{"formula": "rutile-structured TiO₂", "case": "(110)-oriented film at 25% of the full misfit strain on IrO₂, P42/mnm symmetry, axes of the ideal rutile cell, a ≤ b", "xc": "r2SCAN+rVV10", "remark": "this method missed its lab check; functionals disagree on whether it's polar; its symmetry isn't settled; one mode may be slightly unstable; r2SCAN+rVV10 missed a lab check of how strain shifts anatase's soft mode; undoped rutile TiO2 comes out much too soft", "soft-mode frequency (E ∥ a) [1/cm]": 86, "soft-mode wavenumber along b [1/cm]": 86, "soft phonon frequency for polarization along c [1/cm]": 20, "fraction of the a-axis ionic permittivity due to the soft mode": 0.50, "soft-mode share of the b-axis lattice permittivity": 0.50, "fraction of the c-axis ionic permittivity due to the soft mode": 1}
{"formula": "Zn/Sb co-substituted rutile TiO₂ (1 Zn and 2 Sb per 8 f.u., each replacing one Ti)", "case": "most stable configuration found, fully relaxed cell, orthorhombic Imm2, parent rutile axes with a ≤ b", "xc": "r2SCAN+rVV10", "remark": "this method missed its lab check; the cell is polar, so this may be a frozen ferroelectric's response; undoped rutile TiO2 comes out much too soft", "soft-mode frequency (E ∥ a) [1/cm]": 47, "soft-mode wavenumber along b [1/cm]": 47, "soft phonon frequency for polarization along c [1/cm]": 237, "fraction of the a-axis ionic permittivity due to the soft mode": 0.68, "soft-mode share of the b-axis lattice permittivity": 0.68, "fraction of the c-axis ionic permittivity due to the soft mode": 0.22}